Relaxed structures from a DFT study of CHF3 adsorbed on α-cristobalite SiO2(101) with 4.9 F per nm²

They can include metastable forms and reference structures, such as a clean host or a free molecule. Learned potentials proposed many of the starting structures, and made any amorphous part.

A slab (CF11H9O56Si32), relaxed in r2SCAN+rVV10 with the first 40 atoms held:
109
Lattice="12.8567 0 0 -2.0524 12.6918 0 0 0 25" pbc="T T F"
H 7.08 2.814 5
H 3.353 5.987 5
H -0.375 9.16 5
H 8.755 12.333 5
H 1.73 0.184 5.474
H 10.859 3.357 5.474
H 7.132 6.53 5.474
H 3.405 9.703 5.474
O 5.86 1.102 6.332
O 2.133 4.275 6.332
O 11.262 7.448 6.332
O 7.535 10.621 6.332
Si 6.589 2.542 6.355
Si 2.862 5.715 6.355
Si -0.866 8.888 6.355
Si 8.264 12.061 6.355
Si 2.254 0.294 6.843
O 9.267 0.518 6.773
Si 11.383 3.467 6.843
O 5.539 3.691 6.773
Si 7.656 6.64 6.843
O 1.812 6.864 6.773
Si 3.929 9.813 6.843
O 10.941 10.037 6.773
O 0 2.816 6.898
O 9.129 5.989 6.898
O 5.402 9.162 6.898
O 1.675 12.335 6.898
Si 5.232 0.017 7.345
O 2.383 1.84 7.29
Si 1.505 3.19 7.345
O 11.512 5.013 7.29
Si 10.634 6.363 7.345
O 7.785 8.186 7.29
Si 6.907 9.536 7.345
O 4.058 11.358 7.29
O 7.806 2.577 7.414
O 4.078 5.75 7.414
O 0.351 8.923 7.414
O 9.48 12.096 7.414
Si 9.104 1.718 7.845
Si 5.376 4.891 7.845
Si 1.65 8.065 7.845
Si 10.778 11.237 7.845
O 10.408 2.673 7.866
O 6.681 5.846 7.865
O 2.953 9.02 7.865
O -0.775 12.192 7.866
O 5.256 0.646 8.834
O 1.536 3.82 8.833
O 10.667 6.99 8.835
O 6.94 10.167 8.832
O 8.902 1.122 9.329
O 5.174 4.296 9.329
O 1.451 7.472 9.33
O 10.575 10.643 9.33
Si 4.705 0.363 10.325
O 0.245 2.092 10.304
Si 0.983 3.53 10.319
O 9.368 5.27 10.305
Si 10.107 6.706 10.32
O 5.656 8.438 10.304
Si 6.386 9.879 10.32
O 1.915 11.617 10.314
O 3.655 1.511 10.749
O -0.074 4.677 10.735
O 9.064 7.862 10.737
O 5.337 11.031 10.736
Si 9.512 1.27 10.819
Si 5.785 4.441 10.82
Si 2.066 7.622 10.82
Si -1.67 10.788 10.82
O 10.983 0.611 10.886
O 7.257 3.781 10.881
O 3.537 6.971 10.883
O -0.2 10.129 10.885
O 9.657 2.823 11.238
O 5.929 5.992 11.243
O 2.199 9.172 11.247
O -1.527 12.34 11.244
Si 12.492 0.985 11.302
Si 8.763 4.157 11.3
Si 5.046 7.333 11.309
Si 1.306 10.507 11.309
O 5.923 0.398 11.382
O 2.193 3.572 11.383
O 11.318 6.734 11.389
O 7.6 9.921 11.383
O 8.529 0.492 11.829
Si 3.499 2.727 11.803
O 4.81 3.652 11.825
Si -0.226 5.894 11.782
O 1.074 6.834 11.815
Si 8.902 9.07 11.797
O 10.206 10.01 11.831
Si 5.175 12.24 11.795
F 12.53 1.566 12.763
F 8.804 4.732 12.763
F 5.109 7.922 12.763
F 1.336 11.082 12.771
F 3.284 2.154 13.245
F -0.401 5.32 13.235
F 8.697 8.484 13.235
F 4.969 11.659 13.234
F 3.329 5.533 13.573
F 2.629 7.474 14.256
C 2.676 6.173 14.566
H 1.671 5.764 14.679
F 3.385 6.03 15.685

A slab (CF11H9O56Si32), relaxed in r2SCAN+rVV10 with the first 40 atoms held:
109
Lattice="12.8567 0 0 -2.0524 12.6918 0 0 0 25" pbc="T T F"
H 7.08 2.814 5
H 3.353 5.987 5
H -0.375 9.16 5
H 8.755 12.333 5
H 1.73 0.184 5.474
H 10.859 3.357 5.474
H 7.132 6.53 5.474
H 3.405 9.703 5.474
O 5.86 1.102 6.332
O 2.133 4.275 6.332
O 11.262 7.448 6.332
O 7.535 10.621 6.332
Si 6.589 2.542 6.355
Si 2.862 5.715 6.355
Si -0.866 8.888 6.355
Si 8.264 12.061 6.355
Si 2.254 0.294 6.843
O 9.267 0.518 6.773
Si 11.383 3.467 6.843
O 5.539 3.691 6.773
Si 7.656 6.64 6.843
O 1.812 6.864 6.773
Si 3.929 9.813 6.843
O 10.941 10.037 6.773
O 0 2.816 6.898
O 9.129 5.989 6.898
O 5.402 9.162 6.898
O 1.675 12.335 6.898
Si 5.232 0.017 7.345
O 2.383 1.84 7.29
Si 1.505 3.19 7.345
O 11.512 5.013 7.29
Si 10.634 6.363 7.345
O 7.785 8.186 7.29
Si 6.907 9.536 7.345
O 4.058 11.358 7.29
O 7.806 2.577 7.414
O 4.078 5.75 7.414
O 0.351 8.923 7.414
O 9.48 12.096 7.414
Si 9.104 1.718 7.845
Si 5.376 4.891 7.845
Si 1.65 8.065 7.845
Si 10.778 11.237 7.846
O 10.408 2.673 7.866
O 6.68 5.846 7.866
O 2.953 9.02 7.865
O -0.774 12.192 7.866
O 5.259 0.645 8.835
O 1.534 3.819 8.833
O 10.666 6.991 8.834
O 6.94 10.167 8.833
O 8.902 1.123 9.33
O 5.172 4.296 9.329
O 1.452 7.472 9.33
O 10.577 10.643 9.331
Si 4.707 0.367 10.325
O 0.249 2.098 10.316
Si 0.984 3.538 10.323
O 9.369 5.274 10.31
Si 10.111 6.709 10.323
O 5.655 8.444 10.311
Si 6.388 9.884 10.321
O 1.916 11.621 10.319
O 3.66 1.519 10.744
O -0.07 4.686 10.737
O 9.065 7.865 10.736
O 5.338 11.036 10.736
Si 9.515 1.272 10.82
Si 5.786 4.44 10.818
Si 2.06 7.621 10.822
Si -1.668 10.791 10.821
O 10.986 0.613 10.885
O 7.258 3.781 10.878
O 3.535 6.972 10.884
O -0.198 10.131 10.887
O 9.658 2.825 11.24
O 5.931 5.993 11.24
O 2.203 9.174 11.243
O -1.525 12.343 11.243
Si 12.493 0.987 11.307
Si 8.763 4.159 11.301
Si 5.044 7.331 11.302
Si 1.309 10.507 11.311
O 5.925 0.403 11.383
O 2.2 3.581 11.382
O 11.32 6.741 11.389
O 7.601 9.925 11.384
O 8.532 0.495 11.83
Si 3.5 2.731 11.802
O 4.813 3.658 11.83
Si -0.227 5.896 11.796
O 1.069 6.841 11.817
Si 8.904 9.073 11.795
O 10.206 10.014 11.833
Si 5.177 12.245 11.794
F 12.525 1.557 12.772
F 8.792 4.731 12.766
F 5.111 7.908 12.768
F 1.341 11.078 12.775
F 3.291 2.151 13.242
F -0.424 5.315 13.237
F 8.692 8.488 13.234
F 4.971 11.66 13.233
F 3.419 5.69 13.627
F 2.598 7.621 14.2
C 3.227 6.534 14.663
H 4.184 6.804 15.11
F 2.433 5.929 15.545

A slab (CF11H9O56Si32), relaxed in r2SCAN+rVV10 with the first 40 atoms held:
109
Lattice="12.8567 0 0 -2.0524 12.6918 0 0 0 25" pbc="T T F"
H 7.08 2.814 5
H 3.353 5.987 5
H -0.375 9.16 5
H 8.755 12.333 5
H 1.73 0.184 5.474
H 10.859 3.357 5.474
H 7.132 6.53 5.474
H 3.405 9.703 5.474
O 5.86 1.102 6.332
O 2.133 4.275 6.332
O 11.262 7.448 6.332
O 7.535 10.621 6.332
Si 6.589 2.542 6.355
Si 2.862 5.715 6.355
Si -0.866 8.888 6.355
Si 8.264 12.061 6.355
Si 2.254 0.294 6.843
O 9.267 0.518 6.773
Si 11.383 3.467 6.843
O 5.539 3.691 6.773
Si 7.656 6.64 6.843
O 1.812 6.864 6.773
Si 3.929 9.813 6.843
O 10.941 10.037 6.773
O 0 2.816 6.898
O 9.129 5.989 6.898
O 5.402 9.162 6.898
O 1.675 12.335 6.898
Si 5.232 0.017 7.345
O 2.383 1.84 7.29
Si 1.505 3.19 7.345
O 11.512 5.013 7.29
Si 10.634 6.363 7.345
O 7.785 8.186 7.29
Si 6.907 9.536 7.345
O 4.058 11.358 7.29
O 7.806 2.577 7.414
O 4.078 5.75 7.414
O 0.351 8.923 7.414
O 9.48 12.096 7.414
Si 9.104 1.718 7.845
Si 5.376 4.891 7.845
Si 1.65 8.065 7.845
Si 10.778 11.237 7.845
O 10.408 2.673 7.866
O 6.681 5.846 7.865
O 2.953 9.02 7.865
O -0.775 12.192 7.866
O 5.256 0.646 8.835
O 1.536 3.82 8.833
O 10.667 6.99 8.835
O 6.939 10.166 8.833
O 8.902 1.122 9.329
O 5.174 4.296 9.329
O 1.451 7.472 9.33
O 10.575 10.643 9.33
Si 4.706 0.362 10.325
O 0.246 2.091 10.304
Si 0.983 3.529 10.319
O 9.369 5.269 10.305
Si 10.107 6.705 10.321
O 5.657 8.437 10.306
Si 6.386 9.878 10.321
O 1.917 11.615 10.313
O 3.655 1.509 10.749
O -0.074 4.675 10.736
O 9.064 7.861 10.737
O 5.337 11.03 10.737
Si 9.512 1.269 10.819
Si 5.785 4.44 10.82
Si 2.066 7.621 10.82
Si -1.67 10.788 10.821
O 10.984 0.61 10.886
O 7.257 3.781 10.881
O 3.537 6.97 10.881
O -0.199 10.128 10.885
O 9.657 2.822 11.239
O 5.929 5.991 11.245
O 2.199 9.171 11.248
O -1.527 12.34 11.245
Si 12.492 0.984 11.302
Si 8.763 4.157 11.301
Si 5.046 7.332 11.309
Si 1.307 10.506 11.309
O 5.924 0.397 11.382
O 2.193 3.571 11.383
O 11.318 6.733 11.39
O 7.601 9.92 11.383
O 8.53 0.492 11.829
Si 3.499 2.725 11.803
O 4.811 3.65 11.825
Si -0.225 5.893 11.782
O 1.075 6.833 11.815
Si 8.902 9.069 11.797
O 10.206 10.009 11.831
Si 5.175 12.24 11.795
F 12.53 1.566 12.762
F 8.805 4.732 12.763
F 5.106 7.92 12.764
F 1.337 11.082 12.771
F 3.285 2.153 13.245
F -0.4 5.319 13.236
F 8.697 8.484 13.235
F 4.97 11.659 13.235
F 3.323 5.526 13.571
F 2.619 7.461 14.267
C 2.677 6.159 14.574
H 1.677 5.743 14.697
F 3.401 6.019 15.683
